First-principles data

Formula  System  Theory  Remark  Result
acidic In–N hydrolysis (cluster: In(OH)F(H2O)-NHIn(OH)2(H2O), model for: InN, etchant: aq. H3O⁺)  3 more waters included explicitly, 1 mol dm⁻³ etchant, proceeds by hydrolysis  ωB97M-V/C-PCM//B3LYP-D4  this method missed its lab check; the metal has fewer neighbors than in many solids, so may react far more easily than its film; the metal may hold too few waters; ωB97M-V's barriers on metals are below measured ones; forms with a further bridge, which can be much lower, were left out  Gibbs free energy of activation ΔG‡ at 25 °C for the greatest climb from the reactants or any previously reached minimum 81.0 kJ/mol; log10 of the Eyring rate constant per bond (s⁻¹) at 25 °C and 1 M etchant -1.4
aqueous-phase Ge–H bond breaking induced by OH⁻ in the GeH(SiH3)(OH)–H cluster representing SiGe  3 additional explicit water molecules, 1 M etchant, associative mechanism  ωB97M-V/C-PCM//B3LYP-D4  this method missed its lab check; rough, as its top isn't a saddle; ωB97M-V's barriers for Ge and SiGe are far above those from measured etch rates  Gibbs free energy of activation ΔG‡ at 25 °C for the greatest climb from the reactants or any previously reached minimum 91.1 kJ/mol; log10 of the Eyring rate constant per bond (s⁻¹) at 25 °C and 1 M etchant -3.2
aqueous Si-O scission with HF2⁻ as the etching species (Si(OSiH3)F2-OSiH3 cluster for SiO2)  1 M etchant, 3 more waters treated explicitly, associative channel, distinct from the lowest-lying path found  PBE0-D3(BJ)/SMD//B3LYP-D4  this method missed its lab check  Gibbs free energy of activation ΔG‡ at 25 °C for the greatest climb from the reactants or any previously reached minimum 40.0 kJ/mol
aqueous-phase Si–O bond cleavage by H2O in a Si(CH3)2F-OSiH3 cluster model of low-k organosilicate glass  associative pathway in pure water, 3 extra explicit H2O  LC-ωPBE-D3(BJ)/SMD//B3LYP-D4  this method missed its lab check; a lower path may exist  Gibbs free energy of activation ΔG‡ at 25 °C for the greatest climb from the reactants or any previously reached minimum 104.4 kJ/mol; log10 of the reaction rate per bond in 1/s from the Eyring equation for pure water at 25 °C -5.5
Si–O bond scission in aqueous SiF3-OSiH3, a molecular model of SiO2, by H2O with the aid of HF  1 M etchant, 3 more waters treated explicitly, associative channel, distinct from the lowest-lying path found  r2SCAN-D4/SMD//B3LYP-D4  this method missed its lab check  Gibbs free energy of activation ΔG‡ at 25 °C for the greatest climb from the reactants or any previously reached minimum 55.5 kJ/mol
rupture of the Ge–H bond in GeH(GeH3)2-H (a cluster representing germanium) on reaction with OH⁻ in aqueous medium  extra explicit waters: 6, etchant: 1 M, mechanism: direct (no adduct), path: alternative to the lowest found  ωB97M-V/SMD//B3LYP-D4  this method missed its lab check; ωB97M-V's barriers for Ge and SiGe are far above those from measured etch rates  Gibbs free energy of activation ΔG‡ at 25 °C for the greatest climb from the reactants or any previously reached minimum 130.0 kJ/mol
the aqueous oxidation of the Ge-H bond of GeH2(GeH3)-H (a cluster model of germanium) by H2O2  3 further explicit waters, etchant at 1 mol/L, one-step oxidation  ωB97M-V/SMD//B3LYP-D4  this method missed its lab check; B3LYP-D4 and ωB97M-V disagree, so the saddle may be misplaced; probably too high, as this functional overestimates saddles with a long O-O bond; ωB97M-V's barriers for Ge and SiGe are far above those from measured etch rates  Gibbs free energy of activation ΔG‡ at 25 °C for the greatest climb from the reactants or any previously reached minimum 168.2 kJ/mol; log10 of the Eyring rate constant per bond (s⁻¹) at 25 °C and 1 M etchant -16.7; log10 of the dilute-limit bimolecular TST rate constant per bond in M⁻¹ s⁻¹ at 25 °C -16.7
the aqueous cleavage of the Sn-O bond of Sn(OH)3-OIn(OH)2(H2O) (a cluster model of an oxide of In, Ga, Zn or Sn, such as IGZO or ITO) by HF with H3O⁺  3 further explicit waters, etchant at 1 mol/L, its parts already together, an alternative to the lowest path found, a path on which the metal first binds the new group  ωB97M-V/C-PCM//B3LYP-D4  this method missed its lab check; the metal has fewer neighbors than in many solids, so may react far more easily than its film; the metal may hold too few waters; ωB97M-V's barriers on metals are below measured ones; forms with a further bridge, which can be much lower, were left out  Gibbs free energy of activation ΔG‡ at 25 °C for the greatest climb from the reactants or any previously reached minimum 56.4 kJ/mol
aqueous Si-Si bond oxidation reaction SiH2(OH)-Si(SiH3)3 + H2O2 (cluster model of silicon)  3 more waters included explicitly, 1 mol dm⁻³ etchant, oxidation proceeds stepwise  ωB97M-V/C-PCM//B3LYP-D4  this method missed its lab check  Gibbs free energy of activation ΔG‡ at 25 °C for the greatest climb from the reactants or any previously reached minimum 86.2 kJ/mol; log10 of the Eyring rate constant per bond (s⁻¹) at 25 °C and 1 M etchant -2.3
aqueous B-O scission with OH⁻ as the etching species (B(OH)2-OB(OH)2 cluster for B2O3)  1 M etchant, 3 more waters treated explicitly, associative channel, distinct from the lowest-lying path found  PBE0-D3(BJ)/SMD//B3LYP-D4  this method missed its lab check  Gibbs free energy of activation ΔG‡ at 25 °C for the greatest climb from the reactants or any previously reached minimum 49.3 kJ/mol
the aqueous cleavage of the Si-O bond of Si(OH)2-O in the ring Si(OH)2O(SiH2O)2 (a cluster model of strained SiO2) by water (helped by H3PO4)  3 further explicit waters, etchant at 1 mol/L, associative path  ωB97M-V/C-PCM//B3LYP-D4  this method missed its lab check  Gibbs free energy of activation ΔG‡ at 25 °C for the greatest climb from the reactants or any previously reached minimum 88.5 kJ/mol; log10 of the Eyring rate constant per bond (s⁻¹) at 25 °C and 1 M etchant -2.7
Si-Ge bond oxidation in an aqueous medium with HO2⁻ as the oxidant (SiGe represented by a SiF3-GeH3 cluster)  extra explicit H2O: 3, etchant: 1 mol/L, path: alternative to lowest found, mechanism: multistep oxidation  ωB97M-V/SMD//B3LYP-D4  this method missed its lab check; rough, as a constrained structure stands in for a saddle; ωB97M-V's barriers for Ge and SiGe are far above those from measured etch rates  Gibbs free energy of activation ΔG‡ at 25 °C for the greatest climb from the reactants or any previously reached minimum 53.0 kJ/mol
the aqueous cleavage of the Si-O bond of Si(OH)3-OB(OH)3⁻ (a cluster model of borosilicate glass) by HF with H3O⁺  3 further explicit waters, etchant at 1 mol/L, its parts already together, an alternative to the lowest path found, associative path  ωB97M-V/SMD//B3LYP-D4  this method missed its lab check  Gibbs free energy of activation ΔG‡ at 25 °C for the greatest climb from the reactants or any previously reached minimum 53.9 kJ/mol
the aqueous cleavage of the Si-N bond of SiF3-N(SiH3)2 (a cluster model of silicon nitride) by HF with H3O⁺  3 further explicit waters, etchant at 1 mol/L, its parts already together, an alternative to the lowest path found, associative path  PBE0-D3(BJ)/SMD//B3LYP-D4  this method missed its lab check; ωB97M-V's Si-N barriers are far below those from measured etch rates  Gibbs free energy of activation ΔG‡ at 25 °C for the greatest climb from the reactants or any previously reached minimum 53.9 kJ/mol
the aqueous cleavage of the Si-N bond of SiF3-N(SiH3)2 (a cluster model of silicon nitride) by HCl  3 further explicit waters, etchant at 1 mol/L, its parts already together, an alternative to the lowest path found, associative path  LC-ωPBE-D3(BJ)/SMD//B3LYP-D4  this method missed its lab check; ωB97M-V's Si-N barriers are far below those from measured etch rates  Gibbs free energy of activation ΔG‡ at 25 °C for the greatest climb from the reactants or any previously reached minimum 48.9 kJ/mol
the aqueous cleavage of the Ti-O bond of Ti(OH)3-OTi(OH)3 (a cluster model of TiO2) by H2PO4⁻  3 further explicit waters, etchant at 1 mol/L, a second alternative to the lowest path found, a path on which the metal first binds the new group  ωB97M-V/SMD//B3LYP-D4  this method missed its lab check; the metal has fewer neighbors than in many solids, so may react far more easily than its film; the metal may hold too few waters; ωB97M-V's barriers on metals are below measured ones; forms with a further bridge, which can be much lower, were left out  Gibbs free energy of activation ΔG‡ at 25 °C for the greatest climb from the reactants or any previously reached minimum 63.2 kJ/mol
rupture of the Si–N linkage of Si(NH2)3-NHSiH3, a molecular model of silicon nitride, by HF together with HCl in aqueous medium  associative alternative to the most favorable pathway found, 1 M etchant as a preformed complex, 3 added explicit waters  ωB97M-V/SMD//B3LYP-D4  this method missed its lab check; ωB97M-V's Si-N barriers are far below those from measured etch rates  Gibbs free energy of activation ΔG‡ at 25 °C for the greatest climb from the reactants or any previously reached minimum 54.4 kJ/mol
the aqueous cleavage of the B-O bond of B(OH)2-OB(OH)2 (a cluster model of B2O3) by HF2⁻  3 further explicit waters, etchant at 1 mol/L, associative path  LC-ωPBE-D3(BJ)/SMD//B3LYP-D4  this method missed its lab check  Gibbs free energy of activation ΔG‡ at 25 °C for the greatest climb from the reactants or any previously reached minimum 52.4 kJ/mol; log10 of the Eyring rate constant per bond (s⁻¹) at 25 °C and 1 M etchant 3.6
rupture of the Ge–H bond in Ge(GeH3)3-H (a cluster representing germanium) on reaction with OH⁻ in aqueous medium  extra explicit waters: 3, etchant: 1 M, mechanism: direct (no adduct), path: alternative to the lowest found  r2SCAN-D4/SMD//B3LYP-D4  this method missed its lab check; ωB97M-V's barriers for Ge and SiGe are far above those from measured etch rates  Gibbs free energy of activation ΔG‡ at 25 °C for the greatest climb from the reactants or any previously reached minimum 118.6 kJ/mol
aqueous cleavage of the Si-O bond of Si(OH)2-O in the ring Si(OH)2O(Si(OH)2O)2 (a cluster model of strained SiO2) by acid hydrolysis with H3O⁺  3 additional explicit water molecules, 1 M etchant, associative mechanism  ωB97M-V/C-PCM//B3LYP-D4  this method missed its lab check; probably too high, as the hydronium must stay beside the bond  Gibbs free energy of activation ΔG‡ at 25 °C for the greatest climb from the reactants or any previously reached minimum 84.6 kJ/mol; log10 of the Eyring rate constant per bond (s⁻¹) at 25 °C and 1 M etchant -2.0
aqueous cleavage of the Sn-O bond of Sn(CH3)(OH)2-OSn(OH)2CH3 (a cluster model of a tin-oxo resist) by HO2⁻ (keeping its O-O bond)  3 extra explicit H2O, [etchant] = 1 M, incoming ligand coordinates to the metal first  LC-ωPBE-D3(BJ)/SMD//B3LYP-D4  this method missed its lab check; rough, as its top isn't a saddle; the metal has fewer neighbors than in many solids, so may react far more easily than its film; the metal may hold too few waters; ωB97M-V's barriers on metals are below measured ones; forms with a further bridge, which can be much lower, were left out  Gibbs free energy of activation ΔG‡ at 25 °C for the greatest climb from the reactants or any previously reached minimum 35.7 kJ/mol; log10 of the Eyring rate constant per bond (s⁻¹) at 25 °C and 1 M etchant 6.5
aqueous cleavage of the Sn-O bond of Sn(OH)3-OZn(OH)(H2O)2 (a cluster model of an oxide of In, Ga, Zn or Sn, such as IGZO or ITO) by HCl  extra explicit H2O: 3, etchant: 1 M and pre-associated, path: alternative to the lowest found, first step: metal binds the incoming group  LC-ωPBE-D3(BJ)/SMD//B3LYP-D4  this method missed its lab check; the metal has fewer neighbors than in many solids, so may react far more easily than its film; the metal may hold too few waters; ωB97M-V's barriers on metals are below measured ones; forms with a further bridge, which can be much lower, were left out  Gibbs free energy of activation ΔG‡ at 25 °C for the greatest climb from the reactants or any previously reached minimum 56.2 kJ/mol
attack of aqueous HF2⁻ on the SiGe cluster model SiH2(OH)-Si(SiH3)2GeH3 with cleavage of the Si–Si bond  3 additional explicit water molecules, 1 M etchant, associative mechanism  ωB97M-V/SMD//B3LYP-D4  this method missed its lab check; rough, as its top isn't a saddle  Gibbs free energy of activation ΔG‡ at 25 °C for the greatest climb from the reactants or any previously reached minimum 74.7 kJ/mol; log10 of the Eyring rate constant per bond (s⁻¹) at 25 °C and 1 M etchant -0.3; log10 of the dilute-limit bimolecular TST rate constant per bond in M⁻¹ s⁻¹ at 25 °C -0.3
Ge–Si bond cleavage in GeHF2-SiH3 (a cluster model of SiGe) by HF in aqueous solution  1 M etchant, +3 explicit H2O, direct reaction, no adduct formed  ωB97M-V/SMD//B3LYP-D4  this method missed its lab check; ωB97M-V's barriers for Ge and SiGe are far above those from measured etch rates  Gibbs free energy of activation ΔG‡ at 25 °C for the greatest climb from the reactants or any previously reached minimum 186.1 kJ/mol; log10 of the Eyring rate constant per bond (s⁻¹) at 25 °C and 1 M etchant -19.8; log10 of the dilute-limit bimolecular TST rate constant per bond in M⁻¹ s⁻¹ at 25 °C -19.8
Ge-Si bond oxidation in an aqueous medium with H2O2 as the oxidizing agent (SiGe represented by a Ge(SiH3)2F-SiH3 cluster)  3 more waters included explicitly, 1 mol dm⁻³ etchant, oxidation proceeds stepwise  ωB97M-V/C-PCM//B3LYP-D4  this method missed its lab check; ωB97M-V's barriers for Ge and SiGe are far above those from measured etch rates  Gibbs free energy of activation ΔG‡ at 25 °C for the greatest climb from the reactants or any previously reached minimum 108.9 kJ/mol; log10 of the Eyring rate constant per bond (s⁻¹) at 25 °C and 1 M etchant -6.3
the aqueous cleavage of the Ti-N bond of Ti(OH)3-NHTi(OH)3 (a cluster model of the oxidised surface of a nitride of Ti) by HCl  3 further explicit waters, etchant at 1 mol/L, its parts already together, a path on which the metal first binds the new group  PBE0-D3(BJ)/SMD//B3LYP-D4  this method missed its lab check; the metal has fewer neighbors than in many solids, so may react far more easily than its film; the metal may hold too few waters; ωB97M-V's barriers on metals are below measured ones; forms with a further bridge, which can be much lower, were left out  Gibbs free energy of activation ΔG‡ at 25 °C for the greatest climb from the reactants or any previously reached minimum 25.4 kJ/mol; decadic logarithm of the Eyring–Polanyi rate per bond in s⁻¹ at 25 °C with the pre-formed etchant complex at 1 mol dm⁻³ 8.3
HF-assisted hydrolysis of the Si-Cl bond of SiH2(SiH3)-Cl (cluster model of halogen-etched Si) in water  extra explicit waters: 3, etchant: 1 M, mechanism: direct (no adduct), path: alternative to the lowest found  r2SCAN-D4/SMD//B3LYP-D4  this method missed its lab check  Gibbs free energy of activation ΔG‡ at 25 °C for the greatest climb from the reactants or any previously reached minimum 43.3 kJ/mol
aqueous-phase Ge–Ge cleavage reaction of GeH2F-GeH3 (a cluster model for Ge) with F⁻  1 M etchant, 3 more waters treated explicitly, associative channel, distinct from the lowest-lying path found  ωB97M-V/C-PCM//B3LYP-D4  this method missed its lab check; rough, as a constrained structure stands in for a saddle; ωB97M-V's barriers for Ge and SiGe are far above those from measured etch rates  Gibbs free energy of activation ΔG‡ at 25 °C for the greatest climb from the reactants or any previously reached minimum 112.7 kJ/mol
aqueous cleavage of the Si-O bond of SiF2-O in the ring SiF2O(SiH2O)3 (a cluster model of SiO2) by HF  3 additional explicit water molecules, 1 M etchant, associative mechanism  PBE0-D3(BJ)/SMD//B3LYP-D4  this method missed its lab check  Gibbs free energy of activation ΔG‡ at 25 °C for the greatest climb from the reactants or any previously reached minimum 54.0 kJ/mol; log10 of the Eyring rate constant per bond (s⁻¹) at 25 °C and 1 M etchant 3.3
aqueous cleavage of the As-O bond of As(OH)2-OAs(OH)2 (a cluster model of the native oxide of a III-V compound of As) by OH⁻  3 additional explicit water molecules, 1 M etchant, associative mechanism  LC-ωPBE-D3(BJ)/SMD//B3LYP-D4  this method missed its lab check  Gibbs free energy of activation ΔG‡ at 25 °C for the greatest climb from the reactants or any previously reached minimum 58.6 kJ/mol; log10 of the Eyring rate constant per bond (s⁻¹) at 25 °C and 1 M etchant 2.5
the aqueous cleavage of the Ge-Sn bond of Ge(OH)3-SnH3 (a cluster model of GeSn) by F⁻  3 further explicit waters, etchant at 1 mol/L, associative path  ωB97M-V/C-PCM//B3LYP-D4  this method missed its lab check  Gibbs free energy of activation ΔG‡ at 25 °C for the greatest climb from the reactants or any previously reached minimum 78.6 kJ/mol; log10 of the Eyring rate constant per bond (s⁻¹) at 25 °C and 1 M etchant -1.0
aqueous cleavage of the Si-O bond of Si(OH)3-OCH3 (a cluster model of deposited SiO2) by HF  3 additional explicit water molecules, 1 M etchant, associative mechanism  r2SCAN-D4/SMD//B3LYP-D4  this method missed its lab check  Gibbs free energy of activation ΔG‡ at 25 °C for the greatest climb from the reactants or any previously reached minimum 56.1 kJ/mol; log10 of the Eyring rate constant per bond (s⁻¹) at 25 °C and 1 M etchant 3.0